r2SCAN gives the Sb-F pair (Sb_Si–F_i) in zinc-blende Si0.5Ge0.5 (ordered alloy host, Cs-symmetric defect with charge 0) (remark: the defect has a further local mode, which wasn't calculated) a bond length r(F–Si) at the defect centre (64-site cell, one-point Brillouin-zone sampling) of 1.813 Å and a net spin magnetic moment of 0 μB.
r²SCAN+rVV10 predicts that a surface F atom (bonded to Si of the adsorbate; 0.3 Å above the adsorbate-free surface's top heavy atom) beside reacted SiMe3Cl (split into C3H9FSi (with F from the slab, with no bond to the surface) and Cl (on In)) on fluorinated bixbyite In2O3(111), with 3.4 bridging F per nm² (coverage 0.56 per nm²) (remark: other products may be lower) has a r(F_surf–Si_ads) of 1.66 Å.
PBEsol at r²SCAN's lattice predicts that the F-vacancy pair (F_O–V_Si) in sinoite (disilicon dinitride oxide) (charge state -2, C1 symmetry) has a fluorine–silicon bond distance in the defect center of 1.589 Å.